Calculated properties

optPBE-vdW predicts that MgCu2GeTe4 [I-42m, tetragonal] has a stiffness matrix element C44 of 23.92 GPa, a ν (Hill average) of 0.319, a longitudinal acoustic velocity (polycrystalline average) of 3.608 km/s, a v_t (polycrystal) of 1.861 km/s and a Debye temperature (elastic) of 200.3 K. HSE06 hybrid DFT predicts that BaSeI [C2/m, monoclinic] has a calculated bandgap of 1.66 eV. r2SCAN+rVV10 predicts that SrN6 [Fddd] (at 2.5 GPa) has a mean atomic volume of 13.8 Å3/atom. r2SCAN+D3(BJ) gives HfTiSe2Te2 [P-3m1, trigonal] (+1.5% strain applied along the [11-20] axis) a mean atomic volume of 26.1 Å3/atom. DFT (PBEsol) gives TaCoRh [C2/m] (-1% biaxial strain in the (001) plane) a lowest optical phonon frequency at Γ (imaginary shown as negative) of 109.9 cm^-1. SCAN+rVV10 gives Ba2In3Ge [R-3m, rhombohedral] a DOS within ~0.2 eV of E_F of 0.428 states/eV per atom. HSE06 hybrid DFT predicts that Ti6O [P-31m, trigonal] (+3.6% strain applied along the [0001] axis) has a lowest optical phonon frequency at Γ (imaginary shown as negative) of 165.8 cm^-1. SCAN gives Nb2VB4 [Immm] (remark: doubtful: it includes the strain energy of another functional's geometry) a ΔH_f of -0.74 eV atom⁻¹.